DFT results

MACE-MPA-0 (machine-learned potential) predicts that barium magnesium platinum oxide (BaMgPtO3) (space group C2/m, No. 12) (remark: without LO-TO splitting) has a highest phonon wavenumber at q = 0 (without LO–TO splitting) of 555 1/cm.